Computed values

r²SCAN+rVV10 with HSE06 band edges gives hexagonal ScAl3C3(0001) with a face-centered cubic Ag(111) overlayer (remark: this method failed a lab check: a barrier's change between two metals on one substrate) an electron barrier of 0.930 eV and a hole barrier of -0.201 eV.
r²SCAN+rVV10 with HSE06 band edges predicts that cubic Li2Te(110) with a cubic TiN(100) overlayer (remark: this method failed a lab check: a barrier's change between two metals on one substrate) has an electron barrier of 0.818 eV and a hole barrier of 2.10 eV.
r²SCAN+rVV10 with HSE06 band edges gives Fm-3m Pd(110) on P4/nmm ThOS(001), fit 2 (remark: this method failed a lab check: a barrier's change between two metals on one substrate) an electron barrier of 0.0342 eV and a hole barrier of 1.81 eV.
r²SCAN+rVV10 with HSE06 band edges predicts that rhombohedral MgCN2(01-12) with a cubic YSe(100) overlayer (remark: this method failed a lab check: a barrier's change between two metals on one substrate) has an electron barrier of 1.24 eV and a hole barrier of 3.79 eV.
r²SCAN+rVV10 with HSE06 band edges predicts that tetragonal Li2CN2(101) with a body-centered cubic Nb(110) overlayer (remark: this method failed a lab check: a barrier's change between two metals on one substrate) has an electron barrier of 1.91 eV and a hole barrier of 3.01 eV.
r²SCAN+rVV10 with HSE06 band edges gives Im-3m W(110) on P63/mmc SrIn2P2(0001) (remark: this method failed a lab check: a barrier's change between two metals on one substrate) an electron barrier of 0.970 eV and a hole barrier of 0.0321 eV.
r²SCAN+rVV10 with HSE06 band edges gives orthorhombic GdScO3(001) with an orthorhombic ScGe(010) overlayer (remark: this method failed a lab check: a barrier's change between two metals on one substrate; 4f levels left out) an electron barrier of 2.61 eV and a hole barrier of 3.67 eV.
r²SCAN+rVV10 with HSE06 band edges gives ZrO2(001) (tetragonal zirconia structure) covered by Pd(111) an electron barrier of 1.79 eV.